Simulation summary

According to DFT (r2SCAN), Bi2Ba8O11(-2 1 2) (#2) (remark: on (−212), with the saddle 0.08 eV below the gas) has a barrier to splitting gaseous H2 in r2SCAN of 0 eV. According to r2SCAN+U, Ba4Cu3O6(CO3) (R3m) has a density of 5.96 g/cm³. At the r2SCAN+rVV10 level, Hf4RbN5 (#166) shows a calculated band gap of 0.00 eV. According to DFT (r2SCAN), the (21-1) surface of Mg5PtV12O36 (P-1) (remark: perhaps lowered by a distortion) has a surface energy of 0.99 J/m².